Q: What does DFT-r2SCAN give for Ca<sub>2</sub>InS<sub>4</sub> (P-1)?
A: The electron effective mass along an axis tilted 5 degrees from [011] is 0.86 m0, the CB effective mass m<sub>e</sub>* at 3° from the a* direction is 1.3 m0 and the electron effective mass along an axis tilted 15 degrees from [01−1] is 4.9 m0.

Task: estimate the r²SCAN+U result for Mn2Nb3VO12 (Pc).
Answer: m<sub>e</sub>* at 25° from a 13 m0, electron effective mass along [010] 18 m0 and electron effective mass along an axis tilted 24 degrees from [101] 32 m0

Q: What does r²SCAN+rVV10 give for FrSb2S4 (P-1)?
A: The m<sub>e</sub>* at 13° from a is 0.26 m0, the electron effective mass along an axis tilted 12 degrees from [011] is 1.4 m0 and the electron effective mass along an axis tilted 16 degrees from [1−11] is 2.5 m0.

Q: What does r²SCAN+rVV10 give for C<sub>9</sub>H<sub>12</sub>ClCuN<sub>5</sub>O<sub>6</sub> (P-1)?
A: The electron effective mass m<sub>e</sub>* along the a direction is 2.4 m0 and the m<sub>e</sub>* at 17° from the ab-plane normal is 14 m0.

Q: What does r²SCAN+U+rVV10 give for NpTiI6 (P-31m)?
A: The effective mass of conduction electrons within the a–b plane is 6.6 m0 and the effective electron mass in the c direction is 2.1 m0.

Q: What does r²SCAN+rVV10 give for C<sub>8</sub>H<sub>16</sub>Cl<sub>5</sub>NbO<sub>2</sub> (P-1)?
A: The electron effective mass along an axis tilted 12 degrees from [1−1−1] is 43 m0.

Task: estimate the r²SCAN+U+rVV10 result for Ag<sub>2</sub>MnCl<sub>4</sub> (I-42m).
Answer: effective mass of conduction electrons within the a–b plane 0.42 m0 and effective electron mass in the c direction 0.40 m0

Q: What does DFT-r2SCAN give for GaSb<sub>3</sub>(PO<sub>4</sub>)<sub>6</sub> (R3)?
A: The effective mass of conduction electrons within the a–b plane is 0.78 m0 and the effective electron mass in the c direction is 0.68 m0.

Q: What does DFT-r2SCAN give for VSb(SeO<sub>3</sub>)<sub>4</sub> (P2<sub>1</sub>/c)?
A: The electron effective mass along [010] is 6.5 m0, the effective electron mass at 5° to the c direction is 7.1 m0 and the CB effective mass m<sub>e</sub>* at 5° from the a* direction is 8.7 m0.

Q: What does DFT-r2SCAN give for Rb<sub>3</sub>TlIn<sub>2</sub>O<sub>6</sub> (C2/m)?
A: The electron effective mass m<sub>e</sub>* along the a direction is 0.30 m0, the electron effective mass along [010] is 0.31 m0 and the electron effective mass perpendicular to the ab plane is 0.40 m0.

Task: estimate the DFT-r2SCAN result for Li2ZrF6 (P21/c).
Answer: electron effective mass along [010] 7.9 m0 and m<sub>e</sub>* at 2° from a 8.6 m0

Task: estimate the r²SCAN+rVV10 result for RbAgLaCl<sub>5</sub> (C2/c).
Answer: effective electron mass at 4° to the c direction 32 m0